First-principles data

At the HSE06 level, a sheet of Sb2STe2 (space group R3m) (1 layer) (remark: doubtful) shows an ionization potential (IP) of 5.04 eV.
At the HSE03 level, the (11-20) B<sub>2</sub>NP surface (space group R3m, No. 160) (7.2 Å slab) shows a theoretical direct band gap of 1.532 eV.
At the r2SCAN+rVV10 level, ordered W<sub>0.5</sub>Mo<sub>0.5</sub>SeTe (space group Pmn2<sub>1</sub>, No. 31) (remark: doubtful: it includes the strain energy of another functional's geometry) shows a formation energy of -0.38 eV per atom.
Experiment gives CaTe (Fm-3m) a formation enthalpy of -263.6 kJ/mol (B1, 298.15 K). At the PBEsol level, rock-salt calcium monotelluride (space group Fm-3m, No. 225) shows a formation energy of -1.65 eV per atom.
At the PBEsol level, neutral S<sub>i</sub> in orthorhombic indium(II) sulfide (space group Pnnm, No. 58) (calculated in a cell of 32 atoms) shows a maximum change in position of a host atom of 0.998 Å.
At the PET-MAD-S 1.6 (machine-learned potential) level, ordered Ge<sub>0.75</sub>Si<sub>1.25</sub>C (space group Pm, No. 6) shows a formation energy of 0.60 eV per atom.
At the PBE+D3(BJ) level, VSnS<sub>2</sub>Se<sub>2</sub> (space group Pm, No. 6) shows a total magnetic moment per atom of 0.12 μ_B/atom.
According to WC, Ni<sub>3</sub>In<sub>2</sub>Sb<sub>2</sub> (space group C2/m, No. 12) (remark: doubtful: it includes the strain energy of another functional's geometry) has a formation energy of -0.13 eV per atom.
As measured, SnS2 (CdI2 type, P-3m1) has a smallest direct gap of 2.88 eV (single crystal, forbidden direct transitions, optical absorption). At the HSE06@PBE level, 4H-stannic sulfide shows a theoretical direct band gap of 2.189 eV.
According to PBEsol, neutral H<sub>i</sub> in ordered Hg<sub>0.4</sub>Zn<sub>0.6</sub>S (space group P1, No. 1) (calculated in a cell of 30 atoms) has a maximum change in position of a host atom of 0.860 Å.
According to PBEsol, the (11-20) Mg<sub>2</sub>ZnS<sub>3</sub> surface (space group P-3m1, No. 164) (9.1 Å slab) has an electron affinity χ of 4.04 eV.
According to PBEsol+D3(BJ), a sheet of Sn2S3Se (space group Cm) (2 layers) (remark: doubtful) has an ionization potential (IP) of 6.15 eV.